| Compound | Space group | Theory | Result |
|---|---|---|---|
| rhombohedral perovskite LaAlO₃ | - | DFT (r2SCAN) | magnitude of CQ(Al) 0.187 MHz; highest Al NQR frequency 0.056 MHz; electric field gradient Vzz at O 2.19 ×10²¹ V/m²; asymmetry parameter η of the O EFG tensor 0.20; magnitude of CQ(O) 1.36 MHz; highest O NQR frequency 0.404 MHz |
| Mg₃GaAl | Immm, no. 71 | DFT (r2SCAN) | magnitude of CQ(Al) 3.71 MHz; highest Al NQR frequency 1.09 MHz |
| RbLaZnSe₃ | Cmcm, no. 63 | r2SCAN+rVV10 | magnitude of CQ(La) 29.8 MHz; highest La NQR frequency 6.37 MHz; electric field gradient Vzz at Zn -4.62 ×10²¹ V/m²; asymmetry parameter η of the Zn EFG tensor 0.17; magnitude of CQ(Zn) 13.6 MHz; highest Zn NQR frequency 4.06 MHz |
| Hf₂AuAl₃ | R3̄m, no. 166 | DFT (r2SCAN) | magnitude of CQ(Al) 3.18 MHz; highest Al NQR frequency 0.954 MHz |
| La₂TaRh₃As₄ | P4̄m2, no. 115 | DFT (r2SCAN) | magnitude of CQ(Ta) 475 MHz; highest Ta NQR frequency 102 MHz |
| SrGaSn3 | C2/m | DFT (r2SCAN) | magnitude of CQ(Ga) 16.8 MHz; highest Ga NQR frequency 8.46 MHz |
| Al₂Se₂BrCl | Cm, no. 8 | r2SCAN+rVV10 | magnitude of CQ(Cl) 26.0 MHz; highest Cl NQR frequency 13.0 MHz |
| BaLaPd₂Ga₂ | P3̄m1, no. 164 | DFT (r2SCAN) | magnitude of CQ(La) 27.3 MHz; highest La NQR frequency 5.86 MHz; electric field gradient Vzz at Pd 10.6 ×10²¹ V/m²; asymmetry parameter η of the Pd EFG tensor 0.00; magnitude of CQ(Pd) 169 MHz; highest Pd NQR frequency 50.6 MHz |
| CaIr3Ga4 | P4/mmm | DFT (r2SCAN) | magnitude of CQ(Ga) 4.97 MHz; highest Ga NQR frequency 2.50 MHz |
| BaLaZn₂Si₂ | P3̄m1, no. 164 | DFT (r2SCAN) | magnitude of CQ(La) 10.3 MHz; highest La NQR frequency 2.21 MHz; electric field gradient Vzz at Zn 7.19 ×10²¹ V/m²; asymmetry parameter η of the Zn EFG tensor 0.00; magnitude of CQ(Zn) 21.2 MHz; highest Zn NQR frequency 6.36 MHz |
| Sr₄CaGe₃ | I4/mcm, no. 140 | DFT (r2SCAN) | magnitude of CQ(Ca) 4.75 MHz; highest Ca NQR frequency 1.02 MHz |
| Ti₃Ni₂Cu₃ | P6̄2m, no. 189 | DFT (r2SCAN) | magnitude of CQ(Ni) 19.7 MHz; highest Ni NQR frequency 9.83 MHz; electric field gradient Vzz at Cu 4.88 ×10²¹ V/m²; asymmetry parameter η of the Cu EFG tensor 0.47; magnitude of CQ(Cu) 26.0 MHz; highest Cu NQR frequency 13.4 MHz |
| TiBiSb | Fmmm | DFT (r2SCAN) | magnitude of CQ(Bi) 507 MHz; highest Bi NQR frequency 84.5 MHz; electric field gradient Vzz at Sb -19.6 ×10²¹ V/m²; asymmetry parameter η of the Sb EFG tensor 0.82; magnitude of CQ(Sb) 257 MHz; highest Sb NQR frequency 70.0 MHz |
| MnAlGe | Cm, no. 8 | DFT (r2SCAN) | magnitude of CQ(Al) 2.85 MHz; highest Al NQR frequency 0.757 MHz; electric field gradient Vzz at Ge 5.32 ×10²¹ V/m²; asymmetry parameter η of the Ge EFG tensor 0.61; magnitude of CQ(Ge) 25.2 MHz; highest Ge NQR frequency 4.07 MHz |
| Li₂SrBe₄O₆ | P4/ncc, no. 130 | DFT (r2SCAN) | magnitude of CQ(Sr) 6.53 MHz; highest Sr NQR frequency 1.09 MHz; electric field gradient Vzz at Be 0.184 ×10²¹ V/m²; asymmetry parameter η of the Be EFG tensor 0.55; magnitude of CQ(Be) 0.235 MHz; highest Be NQR frequency 0.123 MHz |
| YRh₃B₂ | P6/mmm, no. 191 | DFT (r2SCAN) | magnitude of CQ(B) 0.407 MHz; highest B NQR frequency 0.204 MHz |